HCl-modified Si(100) (5.1 HCl nm⁻² added to the bare p(2×2) buckled-dimer surface), recoil ejection of Cl from the surface, outermost Cl coordinated to 1 Si of the surface, one run after a 5.14 eV kick straight out along the normal, lateral cell area 1.18 nm², 0 K; r2SCAN molecular dynamics; rise of the Cl (at 10.11 fs): 0.51 Å; rise of the Cl (at 22.4 fs): 1.04 Å; rise of the Cl (at 35.6 fs): 1.50 Å; rise of the Cl (at 55.4 fs): 2.03 Å; rise of the Cl (at 79.6 fs): 2.52 Å
initially bare monoclinic HfO2(-111), then modified (O replaced by 2 Cl: 0.8 per nm²), recoil ejection of Cl from the surface, kick along the outward normal to the Cl atom, which has 2 Cl-Hf bonds to the surface and lies 0.20 Å below the highest atom, 1.31 nm² cell at 0 K, one trajectory after a recoil of 6.731 eV; r2SCAN molecular dynamics (remark: the fragment may still share charge with the slab where its flight was stopped); rise of the Cl (at 8.86 fs): 0.53 Å; rise of the Cl (at 18.65 fs): 1.06 Å; rise of the Cl (at 27.64 fs): 1.51 Å; rise of the Cl (at 39.58 fs): 2.04 Å; rise of the Cl (at 52.81 fs): 2.57 Å; rise of the Cl (at 64.81 fs): 3.01 Å